Formula & Symmetry & System & Theory & Result \\
\hline
ordered ZnGe$_{0.5}$Si$_{0.5}$N$_2$ & P2$_1$, monoclinic & -3% strain applied along the [100] axis & DFT-PBE & distance from Ge to its farthest first-shell neighbor 1.868 Å; mean transverse normal strain 0.748 % \\
Ge3Si3N8 & C2 & +3% biaxial strain in the (100) plane & DFT-PBEsol & distance from Ge to its farthest first-shell neighbor 1.880 Å; (100) out-of-plane strain -3.358 % \\